| Formula | Space group | Method | Electron density of states mass [m_e] | Effective density of conduction states at 300 K [per cm³] | Distance to the next conduction band of its spin [eV] | Distance to the conduction bottom of the other spin [eV] | Hole density of states mass [m_e] | Effective density of valence states at 300 K [per cm³] |
|---|---|---|---|---|---|---|---|---|
| rubidium plutonium chloride Rb3PuCl6 | No. 14 | r²SCAN+rVV10 | 24 | 2.9e+21 | 0.00 | 1.63 | 23 | 2.8e+21 |